Simulation summary

Within r2SCAN+rVV10, monoclinic HfZr2O6 (space group C2) is found to have an electron effective mass of 0.62 electron masses.
Within PBE, Pb2SnTiO6 (space group Pmm2) (+4.5% shear strain between [100] and [001]) is found to have an electron effective mass of 0.86 electron masses.
Within r2SCAN, orthorhombic RuNi3Si8 (space group Cmmm) is found to have a density of states within about 0.4 eV of the Fermi level of 0.223 states/eV per atom.
orthorhombic Sr2TiSnO6 (space group Pmm2) was studied in r2SCAN (remark: doubtful: it includes the strain energy of another functional's geometry), where its formation energy equals -3.0 eV per atom.
Within PBEsol, Ru4GeSi3 (space group R3) (-1% biaxial strain in the (0001) plane) is found to have an energy relative to the unstrained cell of 3.704 meV/atom and a mean in-plane stress, positive in tension of -4.597 GPa.
LiTaO3 (space group Cmcm) was studied in TPSS (remark: doubtful: it includes the strain energy of another functional's geometry), where its formation energy equals -2.5 eV per atom. When LiTaO3 (hexagonal, R3c) is measured, the formation enthalpy is -1419.2 kJ/mol, or -2.9418 eV/atom (298 K).
Within PBE, trigonal PtCu2 (space group P-3m1) (biaxially strained by +1.5% in the (0001) plane, cell otherwise fixed) is found to have a density of states within about 0.2 eV of the Fermi level of 0.388 states/eV per atom, a mean Fermi velocity of 7.827 10⁵ m/s, an energy relative to the unstrained cell of 7.374 meV/atom and a mean in-plane stress, positive in tension of 5.800 GPa.
Within SevenNet-l3i5 (machine-learned potential), Ba2YCu3O8 (space group P4/mmm) (-1% biaxial strain in the (001) plane) is found to have a volume of 13 Å³ per atom.
rhombohedral BaFe2SnO6 (space group R3) was studied in PBEsol, where its volume equals 12 Å³ per atom.
Within PBEsol, rutile-type WO2 (biaxially strained by -3% in the (110) plane, cell otherwise fixed) (remark: doubtful) is found to have an energy relative to the unstrained cell of 56.09 meV/atom.
monoclinic Ta4NbHfC4 (space group C2/m) (in the unit cell of Ta4NbVC4) was studied in PBE, where its mean distance to the nearest neighbour equals 2.168 Å and its mean distance from the Hf site to its 6 nearest neighbours equals 2.255 Å.
Within r2SCAN, rhombohedral NiAg (space group R-3m) (biaxially strained by +3% in the (11-20) plane, cell otherwise fixed) is found to have a density of states at the Fermi level of 1.030 states/eV per atom and a mean Fermi velocity of 3.290 10⁵ m/s.